Computed values

amorphous oxide with a metal composition of In:Ga:Zn = 10:1:1, O atom (of a hydroxyl; neighbours In at 2.15 Å (which has 5 O), In at 2.17 Å (6 O), In at 2.35 Å (5 O); H at 0.986 Å; 0.99 Å from the defect) at interstitial H (charge -1; as a hydroxyl; nearest metals In at 2.4 Å, In at 2.5 Å, In at 2.6 Å, In at 2.7 Å and In at 2.9 Å) by r²SCAN ΔSCF (remark: a learned potential made the glass; the structure isn't a minimum in HSE06; it may ionize in a larger cell; metals trap two of the electrons, and in HSE06 such forms are almost never as stable as charge +1; includes a lasting rearrangement of the glass; without the cell's charged background, about 0.2 eV higher per unit of positive charge) => XPS chemical shift ΔE_b of the O 1s level relative to its mean in the defect-free film 1.56 eV
orthorhombic Hf0.5Zr0.5O2 between TiN(111) electrodes, Hf atom (bonded to 5 O at 2.07 to 2.56 Å and 1 N at 2.14 Å; bonded to the added N; 2.7 Å into the orthorhombic Hf0.5Zr0.5O2 from the electrode's outer plane that the polarization points away from) at N on O's site (1.4 Å outside the electrode's outer plane that the polarization points away from) in a stack by LAK ΔSCF on r²SCAN geometries (remark: atoms' shifts narrowly missed their lab check; one small model of the interface; the stack's own moments are left out; without the defect, a final state screened by an electron from the metal, up to 1 eV under the poorly screened one; a final state screened by an electron from the metal, up to 1 eV under the poorly screened one; the frozen core made Hf's shifts 21% too large in test molecules) => defect-induced shift in the Hf 4f binding energy of the same atom -0.18 eV
α-cristobalite SiO2(101) with a single-silanol density of 4.9 nm⁻², band of the Hf-Cl stretch of Cl bonded to Hf (the lower in wavenumber of 2 such; one mode per cell) at the reacting site after the step O-HfCl3* + N2H4 → O-HfCl2(NHNH2)* + HCl (earlier: HfCl4 binds at O-H and loses Cl as HCl), cell area 1.6 nm² by GGA-PBEsol (remark: not checked against measurements; the product may have lower forms; less sure, as it couples to atoms that were held) => IR intensity per cell with the field normal to the surface 5.0 km/mol
4H-carborundum [P63mc, #186], In substitutional on Si (In_Si), lowest-energy configuration for each charge state by DD-r²SCAN (remark: not checked against measurements) => relaxation volume at charge -1, Fermi level at the top of the valence band 10.7 Å^3, Ω_rel for q = -1 with E_F at the conduction-band minimum 10.2 Å^3, dE_f/dε_∥ ((001) biaxial strain, tension positive, charge state -1, E_F = E_VBM) -253 meV/%, dE^f/dε under [100] uniaxial tension, charge state -1, E_F = E_V -101 meV/%
amorphous indium-gallium oxide (1:1 In:Ga), O atom (bonded to 2 In and 1 Ga; 3.62 Å from the defect) at interstitial H (charge +1; as a hydroxyl; nearest metals Ga at 2.4 Å, In at 2.7 Å, Ga at 3.0 Å, Ga at 3.0 Å and In at 3.1 Å) by r²SCAN (remark: not checked against measurements; a learned potential made the glass; without the cell's charged background, about 0.2 eV higher per unit of positive charge; with the core hole its sign may differ) => initial-state O 1s binding energy relative to the average for oxygen in the defect-free film 0.29 eV, ΔE_B(O 1s, initial state) with respect to the same site in the defect-free cell 0.44 eV
gas-phase dissociative electron attachment e⁻ + V(OMe)2 → V(OMe) + OCH3⁻ by ωB97M-V//ωB97X-D3(BJ) (remark: not checked against measurements) => thermodynamic threshold (T = 0 K) 3.26 eV
process SiF3(CH3) + HF → CH4 + SiF4 in the aqueous phase, in pure water, 1 M undissociated molecules, continuum solvation only by ωB97M-V/C-PCM//B3LYP-D4 (remark: checked against only a few measurements) => Gibbs free energy change for the reaction at 25 °C -100.1 kJ mol⁻¹
L12 Al3Sc [Pm-3m], Ge on Al's site by RPBE (remark: not checked against measurements) => defect relaxation volume 0.2 Å^3, lower bound over defect orientations of the formation energy change per unit tensile biaxial strain in the (001) plane -9 meV/%, biaxial strain coefficient of the defect formation energy ((001) plane, tensile positive), highest value over all orientations 14 meV/%, dE_f/dε for uniaxial stress ∥ [100] (ε > 0 in tension, min. over orientations) -13 meV/%, rate of change of the formation energy with uniaxial-stress tensile strain along [100], highest value over orientations 6 meV/%